[r2SCAN+SOC] rhombohedral Sc4Au3In [R-3m, No. 166], (11-20) slab, 12.0 Å film: near-Fermi-level density of states (DOS, window half-width ≈ 0.2 eV) = 0.739 states/eV per atom
[LDA] TiCo3, thin (0001)-oriented layer, about 8 Å thick, with Pt for the outermost Ti: near-Fermi-level density of states (DOS, window half-width ≈ 0.2 eV) = 1.254 states/eV per atom, spin polarization near E_F = -52.12 %, maximum atom-resolved spin moment = 1.353 Bohr magnetons